DFT-PBEsol run on α-cristobalite SiO₂(101) surface with 4.9 single silanol groups per nm², band of the bend of OH bonded to Si (mixed with the Si-O stretch of OH bonded to Si; motion of the slab's own bonds; one mode per cell) at the reacting site before the step O-H* + Hf(MeCp)2Me(OMe) → O-Hf(MeCp)2Me* + MeOH, A_cell = 1.6 nm² (remark: not checked against measurements) finished: out-of-plane IR intensity per cell = 19 km/mol
DFT-r2SCAN run on amorphous oxide with a metal composition of In:Ga:Zn = 3:1:2, O atom (bonded to 3 In and 1 Zn; 2.97 Å from the defect) at an O vacancy (charge 0; the missing O was bonded to 3 In; nearest metals In at 1.9 Å, In at 1.9 Å, In at 2.3 Å, Zn at 3.5 Å and Zn at 3.5 Å) (remark: not checked against measurements; a learned potential made the glass; with the core hole its sign may differ) finished: O 1s binding energy shift in the initial-state approximation, relative to the O mean in the pristine film = 0.15 eV, initial-state O 1s core-level shift (CLS) from the same atom's binding energy in the pristine structure = 0.10 eV
ωB97M-V/SMD//B3LYP-D4 with no outer waters run on [Ti(C₃H₂O₄)₂(OH)(H₂O)]- (solvent: water), octahedral, singlet, ligand bound by 4 carboxyl O; ligand, in any protonation state: malonate finished: HOMO energy level (E_HOMO) = -10.165 eV, lowest unoccupied molecular orbital (LUMO) energy (state may be diffuse) = -0.294 eV, Gibbs energy of solvation in a continuum solvent = -306.4 kJ mol⁻¹, total dipole moment (COM origin) = 12.96 D
HSE06//r2SCAN+rVV10 run on a rearranged form of fluorinated α-Al2O3(1-102), with terminal F and bridging F, after adsorbing 3.3 HF per nm², 1.22 nm² cell (remark: a rebuilt layer, which a real surface needn't reach) finished: E_VBM − E_vac for the upper half of the slab = -10.05 eV, lowest empty level of the top half of the slab, measured from vacuum = -2.41 eV
DFT-PBEsol run on ruthenium on the scandium sublattice at the (113)[11̄0] symmetric tilt CSL boundary (Σ = 11) in the L1_2 phase of Al₃Sc, Γ = 1/1.11 atoms/nm² (remark: not checked against measurements) finished: E_seg at the most stable segregation site, relative to a substitutional site in bulk Al₃Sc (negative if bound) = -1.07 eV
DFT-r2SCAN run on non-crystalline In-Zn oxide of metal composition In:Zn = 1:2, O atom (bonded to 1 In and 3 Zn at 1.96 to 2.13 Å), pristine structure from quench run 6 (remark: such values missed their lab check; a learned potential made the glass) finished: ¹⁷O quadrupole coupling constant (C_Q) = 3.52 MHz, EFG asymmetry parameter η = 0.07
HSE06 on r2SCAN geometries run on Si-substituted AlAs (F-43m, 3.12% Si occupancy on the Al site, 6.8×10²⁰ cm⁻³), regularly spaced neutral dopants, constrained to the pristine r2SCAN cell, no SO coupling (remark: this method missed its lab check) finished: theoretical change in E_g on adding as many electrons to the undoped host in jellium = -0.037 eV, m*_opt (undoped host + jellium, same electron concentration) = 0.393 m0, unscreened plasma energy ħω_p of the undoped host at the same electron density in jellium = 1.55 eV
PBEsol (partly with r2SCAN force constants) + T-matrix and Boltzmann transport run on β-Si3N4 (space group P63/m), Rh on Si's site, charge +1, no free-carrier scattering, 1e20 defects/cm³ (remark: the same calculation in r2SCAN missed its lab check on dopants that give free carriers; the defect's scattering is probably a little low; this method makes the pure crystal's conductivity far too high) finished: average phonon-defect scattering rate at 2 THz = 7.3 ns⁻¹, average phonon-defect scattering rate at 3 THz = 220 ns⁻¹, average phonon-defect scattering rate at 4 THz = 370 ns⁻¹, average phonon-defect scattering rate at 6 THz = 160 ns⁻¹, average phonon-defect scattering rate at 8 THz = 150 ns⁻¹, average phonon-defect scattering rate at 12 THz = 140 ns⁻¹
DFT-PBEsol run on bare monoclinic HfO2(-111), band of the torsion of CH3 bonded to N (the 3rd highest in wavenumber of 3 such; one mode per cell) at the reacting site after the step SiMe2(NMe2)2 → SiMe2(NMe2)* + NMe2*, 1.3 nm² cell (remark: not checked against measurements; the product may have lower forms; less sure, as it couples to atoms that were held) finished: out-of-plane IR intensity per cell = 0.3 km/mol
DFT-r2SCAN run on non-crystalline In-Ga oxide of metal composition In:Ga = 1:2, O atom (bonded to 2 In and 1 Ga; 3.95 Å from the defect) at interstitial H (charge +1; as a hydroxyl; nearest metals Ga at 2.5 Å, Ga at 2.7 Å, Ga at 2.7 Å, In at 2.7 Å and Ga at 3.3 Å) (remark: such values missed their lab check; a learned potential made the glass) finished: ¹⁷O quadrupole coupling constant (C_Q) = 5.50 MHz, EFG asymmetry parameter η = 0.30
rev-vdW-DF2 run on AlN(10-10), with one NH2 on each top Al and one H on each top N, band of the antisymmetric Al-N stretch of NH bonded to three Al (2 modes per cell) at the reacting site after the step N-H* + N-Hf(NH2)3* → (N)2Hf(NH2)2* + NH3 (earlier: HfCl4 binds at N-H and loses Cl as HCl, then NH3 replaces the grafted group's Cl with NH2, releasing HCl (three times)), 0.9 nm² cell (remark: the product may have lower forms) finished: mean internuclear distance r of the bonds taking part in the stretch = 1.889 Å
transition-state theory with Eckart tunneling on ωB97M-V//ωB97X-D3(BJ) run on the gas-phase abstraction Cu(P(CH3)3)Cp + Cl → Cu(P(CH2)(CH3)2)Cp + HCl (remark: not checked against measurements; overstated, as the saddle lies below the reactants; the pair may be trapped as a complex) finished: high-pressure-limit log₁₀(reaction efficiency per collision) at 100 °C = -0.4, high-pressure-limit log₁₀(reaction efficiency per collision) at 200 °C = -0.8, high-pressure-limit log₁₀(reaction efficiency per collision) at 300 °C = -1.1, high-pressure-limit log₁₀(reaction efficiency per collision) at 400 °C = -1.3
binary-encounter-Bethe (BEB) theory on G0W0 levels//ωB97X-D3(BJ) run on gaseous HfF(OH)3, name: fluorotrihydroxohafnium (remark: not checked against measurements) finished: total ionization cross section at an incident electron energy of 100 eV = 11.5 Å², total ionization cross section at an incident electron energy of 200 eV = 9.90 Å², total ionization cross section at an incident electron energy of 500 eV = 6.23 Å², total ionization cross section at an incident electron energy of 1000 eV = 3.88 Å²
DFT-r2SCAN run on amorphous oxide with a metal composition of In:Ga:Zn = 2:3:1, Ga atom (bonded to 4 O; 3.96 Å from the defect) at an O vacancy (charge 0; the missing O was bonded to 1 In and 2 Ga; nearest metals Ga at 1.6 Å, In at 1.7 Å, Ga at 2.8 Å, Ga at 3.2 Å and Ga at 3.6 Å) (remark: not checked against measurements; a learned potential made the glass; includes a lasting rearrangement of the glass; with the core hole its sign may differ) finished: Ga 1s binding energy shift in the initial-state approximation, relative to the Ga mean in the pristine film = -0.36 eV, initial-state Ga 1s core-level shift (CLS) from the same atom's binding energy in the pristine structure = 0.03 eV
DFT (LDA) run on TiO₂ (anatase, 16 f.u.) with Ti partially replaced by 1 La and 1 Sb, zero-stress geometry in Pm, lowest-energy atomic arrangement found, directions of the perfect anatase cell, taking a ≤ b (remark: not checked against measurements; functionals give different space groups; includes local shifts around the defects) finished: polar displacement parallel to a averaged over titanium sites = 0.022 Å, average Ti polar off-centering along b = 0.000 Å, mean polar off-centring of titanium along the c axis = 0.038 Å
r2SCAN-D4/SMD//B3LYP-D4 run on H₂O₂-mediated oxidation of the silicon model compound Si(SiH₃)₃–H at the Si–H bond in aqueous solution, concerted oxidation with 6 additional explicit waters, etchant concentration 1 mol L⁻¹ (remark: this method missed its lab check) finished: Gibbs free energy of association of the separated reactants into the reactant complex at 25 °C = 30.5 kJ mol⁻¹, ΔG‡ relative to separated reactants (Si-O and H-O forming, Si-H and O-O breaking, 25 °C) = 103.3 kJ mol⁻¹, ΔG of the product complex vs. separated reactants (25 °C) = -373.5 kJ mol⁻¹